Calculated properties

Calculations on an O atom (bonded to 2 In and 1 Zn; 3.28 Å from the defect) at an O vacancy (charge +2; the missing O was bonded to 1 In, 1 Ga and 2 Zn; nearest metals Zn at 2.0 Å, Ga at 2.1 Å, In at 2.3 Å, Zn at 2.8 Å and Zn at 3.0 Å) in amorphous 5:1:6 indium-gallium-zinc oxide with r2SCAN (remark: such values missed their lab check; a learned potential made the glass) yield a ¹⁷O QCC (C_Q) of 4.21 MHz and an EFG asymmetry parameter η of 0.54. Calculations on a Ga dangling bond back-bonded to three N atoms near the Al2O3/Al0.25Ga0.75N(0001) interface (0.9 Å into the Al0.25Ga0.75N from interface 1, the Ga face, (0001), of Al0.25Ga0.75N against Al2O3, total charge 0, reaction: Ga-H + HF → Ga-F + H2) with r2SCAN+rVV10 (remark: one path at one site in one model; an end point may not be fully relaxed; not checked against measurements) yield an E_a,fwd of 0.25 eV. Calculations on CH3C(CH3)NC(CH3)O/Cu(111) with RPBE//rev-vdW-DF2 (remark: the same calculation in rev-vdW-DF2 missed its lab check) yield a binding energy to the surface (negative if bound) of 0.82 eV and an E_f (vs. CH4(g), NH3(g), H2O(g), H2(g)) of 7.20 eV. Calculations on a Zn atom (neighbours O at 1.88, 1.90, 2.03 and 2.07 Å; nearest metal Zn at 2.86 Å; 2.54 Å from the defect) at an O vacancy (charge +1; the missing O was bonded to 2 Ga and 2 Zn; nearest metals Ga at 1.8 Å, Zn at 2.1 Å, Ga at 2.4 Å, Zn at 2.5 Å and Ga at 3.4 Å) in amorphous Ga-Zn oxide (Ga:Zn = 2:1) with r2SCAN (remark: not checked against measurements; a learned potential made the glass; the isotropic part lacks core polarization; this form is never the stable one in HSE06) yield a ⁶⁷Zn isotropic hyperfine parameter A_iso of -9.4 MHz, a ⁶⁷Zn hyperfine coupling A_xx (smallest-magnitude principal value) of -8.6 MHz, an intermediate-magnitude ⁶⁷Zn A-tensor principal component of -9.0 MHz and a ⁶⁷Zn hyperfine principal value (largest in magnitude) of -10.7 MHz. With harmonic transition-state theory on rev-vdW-DF2, we obtain for the surface reaction NH3(ads) + Cl(ads) → NH2(ads) + HCl(ads) on Mo(110) bearing 8.9 preadsorbed Cl per nm² (slab area 1.12 × 10⁻¹⁴ cm² per cell) (remark: this method missed its lab check on clean surfaces' barriers; the layer rearranges into a higher form than its reference, and a lower one may exist; the barrier may be too high, as the path starts above the reactants' lowest state) a log₁₀(k_1/s⁻¹), forward step, per site with θ = 1 for each adsorbed reactant, T = 200 °C of 3.2, a log₁₀(k_1/s⁻¹), forward step, per site with θ = 1 for each adsorbed reactant, T = 300 °C of 5.0 and a log₁₀(k_1/s⁻¹), forward step, per site with θ = 1 for each adsorbed reactant, T = 400 °C of 6.2. With r2SCAN+rVV10//rev-vdW-DF2, we obtain for Si-terminated IrSi(011) bearing a CH3C adlayer (axes b < a < c) (slab area 1.57 × 10⁻¹⁴ cm² per cell) (remark: not checked against measurements; the surface itself rearranges) an average formation energy per adsorbate at a coverage of 3.8 nm⁻², relative to gas-phase CH4 and H2 of 2.33 eV, an average formation energy per adsorbate at a coverage of 5.1 nm⁻², relative to gas-phase CH4 and H2 of 2.28 eV, an average formation energy per adsorbate at a coverage of 6.4 nm⁻², relative to gas-phase CH4 and H2 of 2.30 eV, an average formation energy per adsorbate at a coverage of 7.6 nm⁻², relative to gas-phase CH4 and H2 of 2.53 eV, an average formation energy per adsorbate at a coverage of 8.9 nm⁻², relative to gas-phase CH4 and H2 of 2.72 eV and an average formation energy per adsorbate at a coverage of 9.5 nm⁻², relative to gas-phase CH4 and H2 of 2.90 eV. With r2SCAN, we obtain for Nb on Ru's site at the coherent twin boundary on (10-11) in Ru (P63/mmc) (remark: not checked against measurements; the reference site may not be converged) an E_seg at the tighter in-plane site of the fault, negative for binding of 0.202 eV and an E_seg at the most stable site near the fault, negative for binding of -0.391 eV. Calculations on zirconia (ZrO2) (P4_2/nmc) (tetragonal structure, in shear on (010) along [100], other stresses relaxed) with HSE06 on r2SCAN geometries (remark: the same calculation in r2SCAN missed its lab check; in r2SCAN an instability sets in before the peak) yield an ideal shear strength (estimated at the r2SCAN peak strain) of 23.6 GPa. With PBE0-D3(BJ)//ωB97X-D3(BJ), we obtain for the gas-phase ligand exchange NiCp2 + AlCl3 → NiCpCl + AlCpCl2 (remark: not checked against measurements) a relative enthalpy of the triplet transition state for step 1 of 2 at 298 K (separated reactants = 0) of -34.3 kJ mol⁻¹. Calculations on the initial uptake of tetrakis(dimethylamido)hafnium after the inhibitor 3-hexyne (100 Pa; a layer with a one-molecule gap in each cell wherever it stays) on clean W(110) vs. amorphous HfO2 with 6.7 OH/nm² (under 10 Pa of precursor) with transition-state theory on rev-vdW-DF2//r2SCAN+rVV10 (no better than guessing on published processes) (remark: this method missed its lab check on sticking probabilities; first steps on ideal surfaces, not a film's selectivity; one patch of a glass that a learned potential made; this approach missed its lab check on selectivity; uptake on W(110) is rough) yield a decadic logarithm of the uptake rate ratio r(W(110))/r(HfO2) at 150 °C of -10.4, a decadic logarithm of the uptake rate ratio r(W(110))/r(HfO2) at 250 °C of -10.5 and a decadic logarithm of the uptake rate ratio r(W(110))/r(HfO2) at 350 °C of -10.3. Calculations on the reaction O-H* + MoCp2H2 → O-MoH(C5H5)2* + H2 (MoCp2H2 = bis(cyclopentadienyl)dihydridomolybdenum) at a full inhibitor layer of (dimethylamino)trimethylsilane (bound by SiMe3(NMe2) + H* → SiC3H9* + C2H7N; 2.8 per nm²), less one molecule per cell, on amorphous SiO2 surface with an OH density of 4.1 nm⁻² (cell footprint 1.45 nm², gas pressure set to 10 Pa) with transition-state theory on r2SCAN+rVV10 (remark: not checked against measurements; a spectator ligand has slipped on or left its metal; one patch of a glass that a learned potential made; the slab has a lower form; with estimated vibrations) yield a log10 of the net turnover frequency in s⁻¹ at 150 °C, neglecting competing reactions of -21.8, a log10 of the net turnover frequency in s⁻¹ at 250 °C, neglecting competing reactions of -17.7 and a log10 of the net turnover frequency in s⁻¹ at 350 °C, neglecting competing reactions of -14.9. With transition-state theory on ωB97M-V//r2SCAN+rVV10, we obtain for dichlorobis(cyclopentadienyl)hafnium adsorbed on a full inhibitor layer of bis(dimethylamino)dimethylsilane (bound by SiMe2(NMe2)2 + H* → SiC4H12N* + C2H7N; 1.7 per nm²), less one molecule per cell, on amorphous HfO2 with 6.7 OH per nm² (1.19 nm² cell) (remark: not checked against measurements; one patch of a glass that a learned potential made; with estimated vibrations) an Arrhenius activation energy of molecular desorption at 250 °C of 1.35 eV, a 150 °C rate constant for desorption as the intact molecule, as log10(k/s⁻¹) of 1.5, a 250 °C rate constant for desorption as the intact molecule, as log10(k/s⁻¹) of 4.6 and a 350 °C rate constant for desorption as the intact molecule, as log10(k/s⁻¹) of 6.7.